DFT results

Crystal, Space group, Method, Magnetic moment per atom [μB per atom]
Sr3RuFeO6, R-3c, PBE+U, 0.5